r2SCAN+rVV10 predicts that Na$_2$PuSn$_3$Se$_6$ (C2/m) has an electron mass (along b) of 2.2 m_e, an electron mass (at 2° from the normal to the bc plane) of 4.9 m_e and an electron mass (at 2° from c) of 13 m_e. r2SCAN+rVV10 predicts that Sr11InP9 (Iba2) has a nearest neighbours (P–P) of 2.26 Å, a nearest neighbours (In–P) of 2.65 Å and a nearest neighbours (Sr–P) of 2.90 Å.